formula	case	functional	remark	(0/+1) charge transition level above the VBM [eV]	(0/+1) charge transition level below the CBM [eV]	(-1/0) charge transition level below the CBM [eV]
double perovskite Ba2DySbO6	W at the Sb position (WSb)	r2SCAN with HSE06 band edges	further charges may be stable; 4f levels left out	4.10	1.54	1.03